First-principles data

Crystal, System, Method, Remark, Mean static permittivity, Static permittivity along a, Static permittivity along b, Static permittivity along c
"(Ba, Zr) co-substituted perovskite SrTiO3 (4 Ba on Sr sites and 4 Zr on Ti sites per 8 formula units)", "monodomain at 0 K and constant strain, one unstressed quasi-random configuration, SG P1, pseudocubic lattice parameters a ≤ b ≤ c", LDA, "the same calculation in r2SCAN+rVV10 missed its lab check; the cell is polar, so this may be a frozen ferroelectric's response; omits the quantum motion that keeps real SrTiO3 non-polar", 63.6, 71.8, 58.4, 60.4